* AsBiSb6 [R3m, rhombohedral]: r²SCAN ΔHf 0.02 eV/atom
* In2Al4P5As [P3m1]: BEEF-vdW ΔHf -0.44 eV/atom
* Li3N12Na [C2/m, monoclinic]: PET-MAD-S 1.6 (machine-learned potential) ΔHf -0.19 eV/atom
* TaTiSi [P4/mbm]: MACE-MPA-0 (machine-learned potential) ΔHf -0.63 eV/atom
* Ir2RhAl8 [Immm]: PET-OMat-S (machine-learned potential) ΔHf -0.66 eV/atom
* BrCClY2 [P1, triclinic]: SG4 (remark: doubtful: it includes the strain energy of another functional's geometry) ΔHf -1.46 eV/atom
* LaPt2Y [Amm2, orthorhombic]: PET-OMat-S (machine-learned potential) ΔHf -1.21 eV/atom
* FLaPRh [P4/nmm, tetragonal]: r²SCAN ΔHf -2.36 eV/atom